DFT results

[PBEsol Born charges] otherwise hydrogen-saturated 2×1 silicon (001) surface, cell's unreacted Ge-H bonds (1, held in place) around the step GeH3* → GeH* + H2(g) (at the two atoms of one dimer (Ge-GeH3 and Ge-H)), 2.4 nm² surface cell (remark: not checked against measurements; the product may have lower forms; rough, from few k-points): combined infrared band strength of their stretches following the step, for polarisation normal to the surface = 19 km/mol